DFT results

According to harmonic transition-state theory on RPBE//rev-vdW-DF2, CH₂NH₂(ads) → CH₂(ads) + NH₂(ads) on Ni(111) has a log₁₀ of the forward rate constant kf (s⁻¹) at 200 °C of 1.3, a log₁₀ of the forward rate constant kf (s⁻¹) at 300 °C of 3.4, a log₁₀ of the forward rate constant kf (s⁻¹) at 400 °C of 4.9 and a log10 of the reverse rate coefficient in s⁻¹ per surface site at 300 °C, for unit coverages of the reacting species of 2.5. At the harmonic transition-state theory on optB88-vdW//rev-vdW-DF2 level, CO₂* dissociation to CO* + O* at the (111) surface of rhodium (remark: the same calculation in rev-vdW-DF2 missed its lab check on barriers) shows a log₁₀ of the forward rate constant kf (s⁻¹) at 200 °C of 5.8, a log₁₀ of the forward rate constant kf (s⁻¹) at 300 °C of 6.7, a log₁₀ of the forward rate constant kf (s⁻¹) at 400 °C of 7.3, a log10 of the reverse rate coefficient in s⁻¹ per surface site at 300 °C, for unit coverages of the reacting species of 1.0 and a common logarithm of the reaction probability per molecule striking the surface from the gas at 300 °C of -5.3. According to harmonic transition-state theory on rev-vdW-DF2, the reaction SiH4* + I* → SiH3* + HI* on Si-terminated ZrSi2(021) (axes c < a < b) (remark: this method missed its lab check on barriers) has a log₁₀(k1/s⁻¹), forward step, per site with θ = 1 for each adsorbed reactant, T = 200 °C of -3.7, a log₁₀(k1/s⁻¹), forward step, per site with θ = 1 for each adsorbed reactant, T = 300 °C of -1.1, a log₁₀(k1/s⁻¹), forward step, per site with θ = 1 for each adsorbed reactant, T = 400 °C of 0.8 and a log10 of the reverse rate coefficient in s⁻¹ per surface site at 300 °C, for unit coverages of the reacting species of 4.4. According to harmonic transition-state theory on RPBE//rev-vdW-DF2, NH₃* dissociation to NH₂* + H* on O/Ru(0001) with 7.9 O atoms/nm² (slab cell with a surface area of 1.02 nm²) has a log₁₀ of the forward rate constant kf (s⁻¹) at 200 °C of -3.8, a log₁₀ of the forward rate constant kf (s⁻¹) at 300 °C of -0.8, a log₁₀ of the forward rate constant kf (s⁻¹) at 400 °C of 1.4, a log10 of the reverse rate coefficient in s⁻¹ per surface site at 300 °C, for unit coverages of the reacting species of 6.0 and a decadic logarithm of the reactive sticking coefficient at 300 °C in the absence of blocking by the layer of -10.6. According to harmonic transition-state theory on rev-vdW-DF2, decomposition of surface-bound CHCHCHC to CHCHCH* and a carbon adatom on Si-terminated C54 TiSi₂ (111) (remark: this method missed its lab check on barriers; the surface itself rearranges; the saddle has no imaginary mode on a rigid slab; the barrier may be too low, as DFT didn't follow the whole path) has a log₁₀ of the forward rate constant kf (s⁻¹) at 200 °C of -0.6, a log₁₀ of the forward rate constant kf (s⁻¹) at 300 °C of 1.9, a log₁₀ of the forward rate constant kf (s⁻¹) at 400 °C of 3.6 and a log10 of the reverse rate coefficient in s⁻¹ per surface site at 300 °C, for unit coverages of the reacting species of -0.1. At the harmonic transition-state theory on r2SCAN+rVV10//rev-vdW-DF2 level, MoOCl₂* dissociation to MoOCl* + Cl* at the (111) surface of molybdenum (remark: the same calculation in rev-vdW-DF2 missed its lab check on barriers) shows a log₁₀ of the forward rate constant kf (s⁻¹) at 200 °C of 9.3, a log₁₀ of the forward rate constant kf (s⁻¹) at 300 °C of 9.9, a log₁₀ of the forward rate constant kf (s⁻¹) at 400 °C of 10.4 and a log10 of the reverse rate coefficient in s⁻¹ per surface site at 300 °C, for unit coverages of the reacting species of 7.8. At the harmonic transition-state theory on rev-vdW-DF2 level, splitting of chemisorbed Al(CH₃)₂ClI into adsorbed Al(CH₃)₂Cl and an iodine adatom on Al-terminated Al₃Ti(110) (remark: this method missed its lab check on barriers) shows a log₁₀ of the forward rate constant kf (s⁻¹) at 200 °C of 7.7, a log₁₀ of the forward rate constant kf (s⁻¹) at 300 °C of 8.6 and a log₁₀ of the forward rate constant kf (s⁻¹) at 400 °C of 9.2. According to harmonic transition-state theory on r2SCAN+rVV10//rev-vdW-DF2, CCO* dissociation to C2* + O* at the (211) surface of iridium (remark: the same calculation in rev-vdW-DF2 missed its lab check on barriers) has a log₁₀ of the forward rate constant kf (s⁻¹) at 200 °C of -5.3, a log₁₀ of the forward rate constant kf (s⁻¹) at 300 °C of -2.2, a log₁₀ of the forward rate constant kf (s⁻¹) at 400 °C of 0.1 and a log10 of the reverse rate coefficient in s⁻¹ per surface site at 300 °C, for unit coverages of the reacting species of -6.4. According to harmonic transition-state theory on rev-vdW-DF2, the reaction CoCp(CO)2* → Co(cyclo[CCHCHCHCH])(CO)2* + H* on Co/Si-terminated CoSi(100) (remark: this method missed its lab check on barriers) has a log₁₀ of the forward rate constant kf (s⁻¹) at 200 °C of 12.7, a log₁₀ of the forward rate constant kf (s⁻¹) at 300 °C of 12.7, a log₁₀ of the forward rate constant kf (s⁻¹) at 400 °C of 12.7, a log10 of the reverse rate coefficient in s⁻¹ per surface site at 300 °C, for unit coverages of the reacting species of 10.1 and a common logarithm of the reaction probability per molecule striking the surface from the gas at 300 °C of 0.0. According to harmonic transition-state theory on r2SCAN+rVV10//rev-vdW-DF2, *(CH₃)₃CNH₂ + *O → *CH₃C(CH₂)(CH₃)NH₂ + *OH on W(110) (remark: the same calculation in rev-vdW-DF2 missed its lab check on barriers) has a log₁₀(k1/s⁻¹), forward step, per site with θ = 1 for each adsorbed reactant, T = 200 °C of -2.3, a log₁₀(k1/s⁻¹), forward step, per site with θ = 1 for each adsorbed reactant, T = 300 °C of 0.2, a log₁₀(k1/s⁻¹), forward step, per site with θ = 1 for each adsorbed reactant, T = 400 °C of 1.9 and a log10 of the reverse rate coefficient in s⁻¹ per surface site at 300 °C, for unit coverages of the reacting species of 5.9. According to harmonic transition-state theory on RPBE//rev-vdW-DF2, CH₂CHCH* dissociation to CHCHCH* + H* at the (0001) surface of cobalt has a log₁₀ of the forward rate constant kf (s⁻¹) at 200 °C of 8.9, a log₁₀ of the forward rate constant kf (s⁻¹) at 300 °C of 9.7, a log₁₀ of the forward rate constant kf (s⁻¹) at 400 °C of 10.3 and a log10 of the reverse rate coefficient in s⁻¹ per surface site at 300 °C, for unit coverages of the reacting species of 8.8. According to harmonic transition-state theory on r2SCAN+rVV10//rev-vdW-DF2, the reaction Si3H8* → SiH3SiHSiH3* + H* on Si-terminated tetragonal MoSi2(112) precovered with 12.1 O per nm² (1.24 nm² cell) (remark: the same calculation in rev-vdW-DF2 missed its lab check on clean surfaces' barriers; the surface itself rearranges; the layer has a lower arrangement that the search missed; may include a further rebuilding of the surface) has a log₁₀ of the forward rate constant kf (s⁻¹) at 200 °C of 0.6, a log₁₀ of the forward rate constant kf (s⁻¹) at 300 °C of 2.7, a log₁₀ of the forward rate constant kf (s⁻¹) at 400 °C of 4.2 and a log10 of the reverse rate coefficient in s⁻¹ per surface site at 300 °C, for unit coverages of the reacting species of -0.9.